Calculated properties

Q: What does r2SCAN+rVV10 give for a neutral missing molybdenum atom (VMo) in monoclinic manganese molybdate (space group P2/c) (simulation box of 24 atoms) (remark: not the ground state)?
A: The calculated energy separation between the highest filled and lowest empty states is 0.000 eV.

Q: What does r2SCAN give for a neutral missing gallium atom (VGa) (site 2 of 2) in trigonal GaBSb2 (space group P3m1) (simulation box of 32 atoms)?
A: The near-Fermi-level density of states (DOS, window half-width ≈ 0.4 eV) is 0.144 states/eV per atom.